DFT results

HISS gives the (1 0 0) face of monoclinic Rh$_{2}$CoSe$_{6}$ in C2/m (thickness t = 9.1 Å) a work function of 5.3 eV.

r2SCAN predicts that the (0 0 1) face of monoclinic Ta$_{6}$Nb$_{5}$ in C2/m (thickness t = 6.2 Å) has a work function of 3.7 eV.

r2SCAN predicts that a (100)-oriented slab of Mg$_{4}$PdAl (~10 Å thick, outermost Mg replaced by Ag) has a work function of 4.4 eV.

r2SCAN gives a (110)-oriented slab of YPtPdIn (~12 Å thick, outermost In replaced by Cd) a work function of 3.6 eV.

r2SCAN+D3(BJ)-ATM gives the (11-20) surface of BaPdAgZn in R3m (6.7 Å film) a work function of 3.1 eV.

LDA predicts that the (1 0 1) face of tetragonal PtSi in I4/mcm (thickness t = 8.0 Å) has a work function of 4.9 eV. In the lab, PtSi (Pnma) shows a work function of 5.4 eV (approximate mid-value of reported values).

PBEsol gives the (1 0 0) face of tetragonal In$_{2}$GaTe$_{2}$Se in I4mm (thickness t = 4.2 Å) a work function of 4.8 eV.

optB86b-vdW predicts that the (101) surface of TaAl in I41/amd (10.7 Å film) has a work function of 4.5 eV.

r2SCAN predicts that the (10$\bar{1}$0) face of trigonal Co$_{5}$Pd in P$\bar{3}$m1 (thickness t = 4.4 Å) has a work function of 4.6 eV.

r2SCAN+rVV10 gives the (1 0 0) face of tetragonal Ti$_{2}$RuB$_{2}$ in P4/mbm (thickness t = 11.6 Å) a work function of 3.9 eV.

r2SCAN+SOC gives the (1 0 1) face of tetragonal Mg$_{2}$Sc$_{2}$Ir$_{4}$B in I4/mmm (thickness t = 18.7 Å) a work function of 4.1 eV.

HSE06 gives a (110)-oriented slab of TiNbMnRu (~9 Å thick, outermost Mn replaced by Co) a work function of 4.6 eV.

rev-vdW-DF2 predicts that the (1 1 0) face of tetragonal CrFe$_{2}$Al in P4/mmm (thickness t = 5.9 Å) (remark: doubtful) has a work function of 5.1 eV.

r2SCAN gives a (001) film of NiAu2 (about 13 Å thick, with Cu for the outermost Au) (remark: doubtful) a work function of 4.5 eV.

SG4 predicts that the (1 1 0) face of tetragonal V$_{3}$Mo$_{2}$Rh in P4/mmm (thickness t = 8.6 Å) has a work function of 4.6 eV.

r2SCAN+SOC predicts that the (100) surface of Mg6RhAg in I4/mmm (4.6 Å film) has a work function of 3.6 eV.

optB88-vdW gives the (1 0 0) face of tetragonal ZrPt$_{7}$Si$_{2}$ in I4/mmm (thickness t = 6.0 Å) a work function of 5.3 eV.

r2SCAN+rVV10 gives the (001) surface of Pt4Ag in C2/m (6.0 Å film) a work function of 6.1 eV.

r2SCAN gives the (11$\bar{2}$0) face of rhombohedral Pt$_{2}$NiAg in R$\bar{3}$m (thickness t = 8.2 Å) a work function of 4.6 eV.

HISS+SOC gives the (0 1 0) face of monoclinic Pb$_{3}$SnSe$_{4}$ in C2/m (thickness t = 6.4 Å) (remark: doubtful) a work function of 4.1 eV.

PBEsol gives the (0 0 1) face of tetragonal ScTiSi in P4/nmm (thickness t = 21.5 Å) a work function of 3.2 eV.

BEEF-vdW predicts that a (110)-oriented slab of Ti$_{3}$TaNb (~10 Å thick, indexed on the ordered crystal's axes, outermost Nb replaced by Hf) has a work function of 3.7 eV.

LAK predicts that the (0 0 1) face of orthorhombic OsGa$_{2}$ in Fddd (thickness t = 10.9 Å) has a work function of 4.5 eV.

PBEsol gives the (1 1 0) face of monoclinic Zr$_{6}$C$_{5}$ in C2/m (thickness t = 9.5 Å) a work function of 2.6 eV.

LDA gives a (110) film of ScNi (about 9 Å thick, with Pt for the outermost Ni) a work function of 3.9 eV.

r2SCAN+SOC gives the (0 0 1) face of tetragonal Pt$_{8}$Te in I4/mmm (thickness t = 5.9 Å) a work function of 5.4 eV.

PBEsol predicts that the (0 1 0) face of orthorhombic Mg$_{2}$Y$_{2}$Cu in Ibam (thickness t = 13.5 Å) has a work function of 3.0 eV.

r2SCAN gives the (0 0 1) face of monoclinic RhPt$_{2}$Bi$_{4}$ in C2/m (thickness t = 12.1 Å) a work function of 4.3 eV.

HSE12 gives the (1 0 0) face of tetragonal YTaAl in P4/nmm (thickness t = 6.1 Å) a work function of 3.3 eV.

r2SCAN+rVV10 predicts that the (10$\bar{1}$1) face of rhombohedral Ni$_{2}$AuSn$_{4}$ in R$\bar{3}$m (thickness t = 10.9 Å) has a work function of 4.5 eV.

r2SCAN gives the (10$\bar{1}$0) face of hexagonal HfCoAl in P$\bar{6}$2m (thickness t = 17.7 Å) a work function of 4.0 eV.

r2SCAN gives an O$_\text{N}$ center in a sheet of ZrNCl (on 1 of 8 sublattice sites) (remark: doubtful) a work function of 4.0 eV.